Computed values

Formula & Space group & Method & Result \\
\hline
Al$_2$Ac & P6$_3$/mmc & r²SCAN & width of the photon-energy range with indefinite permittivity 0.00 eV; CIELAB chroma C*$_{ab}$ 1; lightness L* 85; colour coordinate a* -1; color coordinate b* -1; minimum plasma energy over polarizations 3.82 eV \\
PbSr$_2$Si$_2$ & Cmmm & r²SCAN & width of the photon-energy range with indefinite permittivity 0.00 eV; CIELAB chroma C*$_{ab}$ 5; lightness L* 68; colour coordinate a* 0.00; color coordinate b* -5; minimum plasma energy over polarizations 3.56 eV \\
AuScSi & P$\bar{6}$m2 & r2SCAN+rVV10 & width of the photon-energy range with indefinite permittivity 0.00 eV; CIELAB chroma C*$_{ab}$ 1; lightness L* 76; colour coordinate a* 1; color coordinate b* -1; minimum plasma energy over polarizations 1.21 eV \\
PdPtGa4 & P4/mmm & r²SCAN & width of the photon-energy range with indefinite permittivity 0.00 eV; CIELAB chroma C*$_{ab}$ 26; lightness L* 86; colour coordinate a* 2; color coordinate b* 26; minimum plasma energy over polarizations 8.29 eV \\
RhScP & Pnma & r2SCAN+rVV10 & width of the photon-energy range with indefinite permittivity 0.00 eV; CIELAB chroma C*$_{ab}$ 4; lightness L* 73; colour coordinate a* 4; color coordinate b* -2; minimum plasma energy over polarizations 2.08 eV \\
Pd$_4$Ca$_2$As$_3$ & I$\bar{4}$m2 & r²SCAN & width of the photon-energy range with indefinite permittivity 0.03 eV; CIELAB chroma C*$_{ab}$ 6; lightness L* 73; colour coordinate a* 5; color coordinate b* 3; minimum plasma energy over polarizations 2.29 eV \\
BaRe2P2 & I4/mmm & r²SCAN & width of the photon-energy range with indefinite permittivity 0.60 eV; CIELAB chroma C*$_{ab}$ 12; lightness L* 74; colour coordinate a* 2; color coordinate b* 12; minimum plasma energy over polarizations 0.92 eV \\
Hf4CN3 & R-3m & r²SCAN & width of the photon-energy range with indefinite permittivity 0.00 eV; CIELAB chroma C*$_{ab}$ 45; lightness L* 92; colour coordinate a* -7; color coordinate b* 44; minimum plasma energy over polarizations 6.23 eV \\
Cu$_2$Te$_2$I & Immm & r2SCAN+rVV10 & width of the photon-energy range with indefinite permittivity 1.75 eV; CIELAB chroma C*$_{ab}$ 17; lightness L* 70; colour coordinate a* -6; color coordinate b* 16; minimum plasma energy over polarizations 0.71 eV \\
Pb$_4$In$_4$Ba & I4/mmm & r²SCAN & width of the photon-energy range with indefinite permittivity 0.00 eV; CIELAB chroma C*$_{ab}$ 2; lightness L* 87; colour coordinate a* 2; color coordinate b* -1; minimum plasma energy over polarizations 4.41 eV \\
SrCdBi2 & I4/mmm & r²SCAN & width of the photon-energy range with indefinite permittivity 1.02 eV; CIELAB chroma C*$_{ab}$ 11; lightness L* 73; colour coordinate a* -2; color coordinate b* -10; minimum plasma energy over polarizations 0.74 eV \\
Al$_2$ZnTe & P4/mmm & r2SCAN+rVV10 & width of the photon-energy range with indefinite permittivity 0.00 eV; CIELAB chroma C*$_{ab}$ 10; lightness L* 88; colour coordinate a* 2; color coordinate b* 10; minimum plasma energy over polarizations 7.23 eV \\
SrCaCu2O4 & I4/mmm & r²SCAN & width of the photon-energy range with indefinite permittivity 1.66 eV; CIELAB chroma C*$_{ab}$ 15; lightness L* 52; colour coordinate a* 13; color coordinate b* 6; minimum plasma energy over polarizations 0.49 eV \\
SnHgBa & P6$_3$/mmc & r2SCAN+rVV10 & width of the photon-energy range with indefinite permittivity 0.00 eV; CIELAB chroma C*$_{ab}$ 11; lightness L* 74; colour coordinate a* 5; color coordinate b* 10; total solar absorptance of a smooth, flat surface 49 % \\
CaPt2B & P6222 & r²SCAN & width of the photon-energy range with indefinite permittivity 0.00 eV; CIELAB chroma C*$_{ab}$ 5; lightness L* 78; colour coordinate a* 0.00; color coordinate b* 5; minimum plasma energy over polarizations 2.59 eV \\
HgLi$_4$ & I4/m & r²SCAN & width of the photon-energy range with indefinite permittivity 0.00 eV; CIELAB chroma C*$_{ab}$ 14; lightness L* 92; colour coordinate a* -3; color coordinate b* 13; minimum plasma energy over polarizations 6.05 eV \\
Zr$_3$NaAsS$_4$ & P3m1 & r2SCAN+rVV10 & width of the photon-energy range with indefinite permittivity 0.37 eV; CIELAB chroma C*$_{ab}$ 15; lightness L* 52; colour coordinate a* -2; color coordinate b* -15; minimum plasma energy over polarizations 0.21 eV \\
Al$_2$Pd$_4$MgSi & P4/mmm & r²SCAN & width of the photon-energy range with indefinite permittivity 0.00 eV; CIELAB chroma C*$_{ab}$ 23; lightness L* 69; colour coordinate a* 22; color coordinate b* 6; minimum plasma energy over polarizations 7.31 eV \\
SnInTe$_2$ & R$\bar{3}$m & r2SCAN+rVV10 & width of the photon-energy range with indefinite permittivity 0.00 eV; CIELAB chroma C*$_{ab}$ 6; lightness L* 86; colour coordinate a* -4; color coordinate b* 4; minimum plasma energy over polarizations 4.65 eV \\
NbPd2 & Immm & r2SCAN+rVV10 & width of the photon-energy range with indefinite permittivity 0.00 eV; CIELAB chroma C*$_{ab}$ 2; lightness L* 78; colour coordinate a* 2; color coordinate b* 0.00; minimum plasma energy over polarizations 4.50 eV \\
IrLuSi & Pnma & r2SCAN+rVV10 & width of the photon-energy range with indefinite permittivity 0.00 eV; CIELAB chroma C*$_{ab}$ 2; lightness L* 71; colour coordinate a* 0.00; color coordinate b* -2; minimum plasma energy over polarizations 1.97 eV \\
Cd$_2$Hf$_3$B$_4$ & P$\bar{3}$m1 & r2SCAN+rVV10 & width of the photon-energy range with indefinite permittivity 0.00 eV; CIELAB chroma C*$_{ab}$ 3; lightness L* 80; colour coordinate a* 1; color coordinate b* 3; minimum plasma energy over polarizations 2.43 eV \\
SnNi$_6$Se$_2$ & I$\bar{4}$m2 & r2SCAN+rVV10 & width of the photon-energy range with indefinite permittivity 0.00 eV; CIELAB chroma C*$_{ab}$ 10; lightness L* 82; colour coordinate a* 0.00; color coordinate b* 10; minimum plasma energy over polarizations 2.45 eV \\
Cd$_3$Pd & I4/mmm & r²SCAN & width of the photon-energy range with indefinite permittivity 0.00 eV; CIELAB chroma C*$_{ab}$ 4; lightness L* 85; colour coordinate a* 1; color coordinate b* 4; minimum plasma energy over polarizations 6.14 eV \\
C15 Ni$_2$Ca & Fd$\bar{3}$m & r²SCAN & width of the photon-energy range with indefinite permittivity 0.00 eV; CIELAB chroma C*$_{ab}$ 12; lightness L* 80; colour coordinate a* -2; color coordinate b* 12; minimum plasma energy over polarizations 3.30 eV \\
Sn$_2$In$_6$Ca & Fmmm & r²SCAN & width of the photon-energy range with indefinite permittivity 0.00 eV; CIELAB chroma C*$_{ab}$ 2; lightness L* 93; colour coordinate a* 1; color coordinate b* 2; minimum plasma energy over polarizations 6.03 eV \\
Al$_2$Pd$_2$Sr & P4/nmm & r²SCAN & width of the photon-energy range with indefinite permittivity 0.00 eV; CIELAB chroma C*$_{ab}$ 11; lightness L* 88; colour coordinate a* -5; color coordinate b* 9; minimum plasma energy over polarizations 3.66 eV \\
LiMgIn2 & Pmm2 & r²SCAN & width of the photon-energy range with indefinite permittivity 0.00 eV; CIELAB chroma C*$_{ab}$ 6; lightness L* 88; colour coordinate a* 5; color coordinate b* 2; minimum plasma energy over polarizations 5.94 eV \\
CdPdCa & Pnma & r²SCAN & width of the photon-energy range with indefinite permittivity 0.00 eV; CIELAB chroma C*$_{ab}$ 11; lightness L* 84; colour coordinate a* -1; color coordinate b* 11; minimum plasma energy over polarizations 4.53 eV \\
SnNiCu$_2$ & F$\bar{4}$3m & r2SCAN+rVV10 & width of the photon-energy range with indefinite permittivity 0.00 eV; CIELAB chroma C*$_{ab}$ 15; lightness L* 68; colour coordinate a* 7; color coordinate b* -13; minimum plasma energy over polarizations 7.66 eV \\
LuMg2Ni & Cmcm & r²SCAN & width of the photon-energy range with indefinite permittivity 0.00 eV; CIELAB chroma C*$_{ab}$ 3; lightness L* 87; colour coordinate a* 0.00; color coordinate b* 3; minimum plasma energy over polarizations 3.16 eV \\
BaTl2Se & P4/mmm & r2SCAN+rVV10 & width of the photon-energy range with indefinite permittivity 1.23 eV; CIELAB chroma C*$_{ab}$ 12; lightness L* 78; colour coordinate a* 10; color coordinate b* 7; minimum plasma energy over polarizations 0.36 eV \\